First-principles data

Within LAK on r²SCAN geometries, an In atom (bonded to 5 O; 3.27 Å from the defect) at an O vacancy (charge +2; the missing O was bonded to 2 In and 1 Ga; nearest metals In at 2.4 Å, In at 2.5 Å, Ga at 2.9 Å, Ga at 3.0 Å and Zn at 3.1 Å) in amorphous InGaZnO4 of low density (5.53 g/cm³) (remark: such values missed their lab check, which had only other elements; a learned potential made the glass) is found to have a ¹¹⁵In quadrupolar coupling constant C_Q of -76 MHz.